Simulation summary

With PBEsol+D3(BJ), we obtain for MgCaF4 (I41md, tetragonal) (remark: doubtful: it includes the strain energy of another functional's geometry) a mixing energy relative to MgF2 and CaF2 in the P42/mnm structure of 31.78 meV atom⁻¹.